* Pt3P2 (C2/c): DFT-r2SCAN main component V_zz of the EFG tensor at P -2.80 ×10²¹ V/m², P quadrupolar asymmetry parameter η_Q 0.60
* BaCaMgSbP (Cmc21): r2SCAN+rVV10 main component V_zz of the EFG tensor at Ba 9.23 ×10²¹ V/m², Ba quadrupolar asymmetry parameter η_Q 0.72, absolute value of the nuclear quadrupole coupling constant of barium 52.7 MHz, highest NQR transition frequency for Ba 28.5 MHz, main component V_zz of the EFG tensor at Ca -1.05 ×10²¹ V/m², Ca quadrupolar asymmetry parameter η_Q 0.83